First-principles data

We ran r2SCAN on the (100) surface of Co3Pt2Ni4 [C2/m] (t_film = 11.4 Å) and found that its DOS near EF (about ±0.2 eV) is 0.913 states/eV per atom, its spin polarisation in the vicinity of the Fermi level is -69.30 % and its max. atomic spin moment ms is 2.129 μB.
When a sheet of CaPb2O2Cl2 is calculated with r2SCAN, the EA is 2.81 eV.
We ran HSEsol on a two-dimensional (2D) nanosheet of SnFBr [P2_1/m] (2 ML) and found that its computed energy gap is 4.20 eV.
We ran r2SCAN on the (100) surface of Ti2NbZn [I4/mmm] (5.9 Å film) and found that its computed energy gap is 0.00 eV.